Calculated properties

In-Zn-O in the amorphous phase (In:Zn at. ratio 1:1), Zn atom (bonded to 4 O at 1.95 to 2.05 Å), undefected host, quenched structure no. 7 by LAK on r2SCAN geometries (remark: such values missed their lab check; a learned potential made the glass; the sign means little, as η is near 1) => nuclear quadrupole coupling constant C_Q of ⁶⁷Zn 17.1 MHz
a-Si3N4 with 4.3 NH2/nm² and 4.3 NH/nm², etch step (*N)2SiF2 + HCl(g) → (*N)SiClF2 + *NH (HCl breaking the Si-N back bond; once the site has reacted with 1 HF), at the Si atom initially bonded to two F (1.59, 1.60 Å) and two N (1.71, 1.73 Å), 1.71 Å bond cleaved, 1.16 nm² surface cell by RPBE//r2SCAN+rVV10 (remark: not checked against measurements; its edge-sharing tetrahedra may be unusually reactive; one patch of a glass that a learned potential made; one site of one small amorphous model; the surface is metastable, as it has a lower form) => ΔE_rxn from isolated reactants to product 0.18 eV
ZB GaAs, vacancy-Sn pair (Va_As–Sn_Ga), charge +1, spin 1/2, about Cs symmetry, nucleus: As with 4 Ga at 2.44 to 2.50 Å, 2.5 Å from the atom with the most spin by PBEsol on HSE06 geometries (remark: this charge is never the stable one; the isotropic part lacks core polarization; in a test radical the isotropic part was over 25% off the all-electron value) => ⁷⁵As isotropic hfcc 110 MHz, axial hyperfine interaction parameter b for ⁷⁵As (where A∥ = a + 2b) 12.4 MHz
an extra Rh atom in organosilicate glass (SiCOH) with CH2 as a quarter of its bridges, charge 0, mean over cells' lowest sites by r²SCAN (remark: this method missed its lab check; the glass is a bond-switching model) => distance between Rh and the closest atom 1.86 Å
vacuum-separated Hf0.5Zr0.5O2 (100) slab containing 6 cation planes and constructed from the non-centrosymmetric orthorhombic structure (space group Pca2_1), polar axis along c, Hf and Zr occupying alternate planes, 1×2 surface supercell, bare, 2 Dy dopant(s) on Hf sites + 1 O vacancy per 51 Å², dopants in the central layers of the film by r2SCAN+rVV10 (remark: not checked against measurements; the doped film is only metastable; includes a rearrangement of a face; its sign can depend on which middle layer the dopants took) => change in vacuum level difference upon doping (initially higher-E_vac face minus initially lower-E_vac face) -0.42 eV
sapphire (Al2O3), Hf-Hf pair (Hf_Al–Hf_Al), charge -1, spin 1/2, about Ci symmetry, nucleus: O with 2 Al at 1.74 to 1.83 Å and 2 Hf at 2.09 to 2.11 Å, 2.09 Å from the atom with the most spin, mean of 2 alike by PBEsol on HSE06 geometries => isotropic ¹⁷O hyperfine constant A_iso 1.71 MHz, uniaxial hyperfine constant b of the oxygen-17 nucleus (A∥ = a + 2b) -3.86 MHz, e²qQ/h for ¹⁷O -2.01 MHz, N↑ − N↓ in the atom's Voronoi cell 0.053 electrons
In-Ga-O in the amorphous phase (In:Ga at. ratio 1:1), In atom (bonded to 5 O; 2.80 Å from the defect) at interstitial H (charge +1; as a hydroxyl; nearest metals Ga at 2.4 Å, Ga at 2.4 Å, In at 2.8 Å, In at 2.9 Å and Ga at 3.0 Å) by HSE06 on r2SCAN geometries (remark: such values missed their lab check, which had only other elements; a learned potential made the glass; includes a lasting rearrangement of the glass) => ¹¹⁵In nuclear quadrupole coupling constant (C_Q) 135 MHz
cubic Ni in Fm-3m, no. 225, fully relaxed (111)[1-10] shear deformation by RPBE => shear stress (true) at 15.8% applied shear strain 5.66 GPa, shear stress (true) at 17.5% applied shear strain 5.26 GPa